Computed values

Q: What does r2SCAN+rVV10 give for LiSnTeI [No. 129]?
A: The mass density is 5.25 g/cm^3, the formation energy with respect to competing phases is 30 meV atom⁻¹ and the cohesive energy (E<sub>coh</sub>) is 3.06 eV per atom.